Computed values

PBEsol on HSE06 geometries gives the C<sub>N</sub>-C<sub>N</sub> associate in AlN (charge +3, spin 1/2, about Cs symmetry, nucleus: C with 1 C at 1.34 Å and 4 Al at 1.93 to 2.30 Å, part of the defect, 1.34 Å from the atom with the most spin) an isotropic HFCC for ¹³C of 4.52 MHz, an axial component b of the carbon-13 hyperfine tensor (A∥ = a + 2b) of 26.3 MHz and a net unpaired spin inside the atomic Voronoi polyhedron of 0.274 electrons.